Calculated properties

Task: estimate the r2SCAN result for Ti4TaC4 (titanium tantalum carbide) in C2/m.
Answer: calculated density 6.73 g/cm3, signed distance to the hull of all other phases (positive above) 0 meV/atom, cohesive energy 7.29 eV atom⁻¹ and DOS(EF) 0.31 per eV per atom

Task: estimate the HSE06 result for ZnIn2SnO6 (zinc indium tin oxide) in R3.
Answer: largest principal value of the lattice thermal conductivity tensor at 300 K (HSE06, phonon BTE) 6.38 W/mK

Q: What does r2SCAN give for the (010) surface of BaMg5Au3 in Cmcm?
A: The E_vac − EF is 3.0 eV.

Q: What does Boltzmann equation in PET-OMat, on a structure that the potential relaxed and DFT didn't give for CrP2O7 in P2_1 (temperature: 300)?
A: The MLIP-predicted mean relative line width of the phonon modes at 300 K from the Peierls-Boltzmann equation is 2.00 %, the relative weight of the Wigner coherence term in κ_lat at 300 K (BTE with an ML interatomic potential) is 10.83 %, the four-phonon scattering fraction for heat-carrying phonons at 300 K (BTE, MLIP) is 18.4 % and the phonon mean-free-path at a normalised accumulated thermal conductivity of 0.5 at 300 K (Peierls–Boltzmann equation, ML interatomic potential) is 12.5 nm.